Simulation summary

crystal & case & method & remark & result \\
\hline
amorphous In-Zn-O with In:Zn = 1:2 & Zn atom (bonded to 4 O; 3.68 Å from the defect) at an O vacancy holding two H (charge 0; as two H on metals; the missing O was bonded to 2 In and 1 Zn; nearest metals Zn at 1.8 Å, In at 1.9 Å, In at 2.4 Å, In at 3.1 Å and Zn at 3.6 Å) & r2SCAN meta-GGA & such values missed their lab check; a learned potential made the glass & zinc-67 quadrupolar coupling C_Q 19.1 MHz; quadrupolar asymmetry parameter η_Q 0.17 \\
amorphous Ga-Zn-O with Ga:Zn = 2:1 & Zn atom (bonded to 4 O at 1.89 to 2.12 Å), no defects, quench #6 & HSE06 on r2SCAN geometries & such values missed their lab check; a learned potential made the glass; the sign means little, as η is near 1 & zinc-67 quadrupolar coupling C_Q 18.3 MHz \\
a-In–Ga–Zn–O with cation ratio In:Ga:Zn = 1:3:6 & Zn atom (bonded to 4 O at 1.93 to 1.97 Å), no defects, quench #7 & r2SCAN meta-GGA & such values missed their lab check; a learned potential made the glass & zinc-67 quadrupolar coupling C_Q 9.9 MHz; quadrupolar asymmetry parameter η_Q 0.27 \\
amorphous In-Zn-O with In:Zn = 1:5 & Zn atom (bonded to 4 O; 3.31 Å from the defect) at an O vacancy holding one H (charge -1; as H on metal; the missing O was bonded to 1 In and 3 Zn; nearest metals Zn at 1.9 Å, Zn at 2.0 Å, Zn at 2.1 Å, In at 2.6 Å and Zn at 3.1 Å) & HSE06 on r2SCAN geometries & such values missed their lab check; a learned potential made the glass; metals trap two of the electrons, and in HSE06 such forms are almost never as stable as charge +1 & zinc-67 quadrupolar coupling C_Q 9.0 MHz \\